ωB97M-V/SMD//B3LYP-D4 gives the third transition state in the aqueous cleavage of the Ge-N bond of GeF3-NHGe(OH)3 (a cluster model of the oxidised surface of a nitride of Ge) by acid hydrolysis with H3O⁺ (3 further explicit waters, etchant at 1 mol/L, associative path; at this point: H transfer) a Ge-N Wiberg bond order (bond to the leaving group) of 0.58, an intrinsic atomic orbital charge on the central Ge of 1.89 e and an intrinsic atomic orbital charge on the leaving N of -0.89 e.